According to PET-OMat-S (machine-learned potential), ScVW intermetallic (Imma, no. 74) has a bulk modulus B of 123 GPa. According to GGA-PBEsol, Ag₂Pb intermetallic (Fm3̄m, no. 225) has an average vF of 10.45 10⁵ m/s, an elastic stiffness coefficient c11 of 55.55 GPa, an elastic stiffness coefficient c12 of 64.01 GPa, an elastic stiffness coefficient c44 of -8.19 GPa, an unscreened plasma energy averaged over polarisation directions of 7.037 eV and a directionally averaged resistivity–mean free path product of 10.64 10⁻¹⁶ Ω m². At the r²SCAN level, HfWO5 (Pmn21) (-1% uniaxial strain along [001]) shows a longest W–neighbour distance in the first coordination sphere of 2.174 Å and a strain averaged over the two transverse directions of 0.319 %. At the GGA-PBEsol level, barium zirconium titanium oxide (Ba₃ZrTi₂O₉) (Pmm2, no. 25) (ε_[001] = +2%, uniaxial) shows a lattice parameter along the a axis of 4.038 Å, a b-axis lattice constant of 11.97 Å, a c of 4.210 Å, a ρ_calc of 6.062 g/cm^3, a nearest-neighbor distance averaged over all atoms of 2.109 Å and a d_min(Ti–first shell) of 1.816 Å.